Calculated properties

Crystal & System & Theory & Remark & log10 θ$_{eq}$ of the intact molecule at 250 °C, neglecting reactions \\
\hline
amorphous Al$_{2}$O$_{3}$ surface bearing 7.2 OH groups per nm² & Mo(CO)6 adsorbed on a full inhibitor layer of 2,2,6,6-tetramethyl-3,5-heptanedione (enol) (bound by Hthd + OH* → C11H19O2* + H2O; 1.8 per nm²), less one molecule per cell,, cell footprint 1.11 nm², gas pressure set to 10 Pa & transition-state theory on ωB97M-V//r²SCAN+rVV10 & not checked against measurements; one patch of a glass that a learned potential made; the slab has a lower form; with estimated vibrations & -5.7 \\